First-principles data

Within r2SCAN, orthorhombic Ni3Sb is found to have a ρ of 9.87 g cm⁻³, an energy above the lowest-energy combination of other phases of 34 meV atom⁻¹, a cohesive energy of 4.20 eV atom⁻¹ and a total DOS at the Fermi energy of 0.70 per eV per atom.

Within r2SCAN, the (11-1) surface of Ni3Rh8 (C2/m) is found to have a surface energy of 2.52 J m-2.